Simulation summary

crystal & symmetry & system & theory & shortest Nb–N bond length, q = -1 [Å] & off-center displacement of Nb (charge state -1) [Å] & shortest Nb–N bond length, q = -2 [Å] & off-center displacement of Nb (charge state -2) [Å] \\
\hline
monoclinic Al7ScN8 & Cm & Nb_Al, alloy with ordered site occupancy, 2a crystallographic site with 4 adjacent nitrogen atoms, 1.91 Å away on average & HSE06 & 2.06 & 0.46 & 2.09 & 0.56 \\